tetragonal KScAg₄O₄ (I4̄m2), at a pressure of 5 GPa; DFT (PBEsol); conduction-band effective mass: 0.27 m0
rhombohedral CdTiP₂ (R3m); PW91; computed energy band gap: 0.3 eV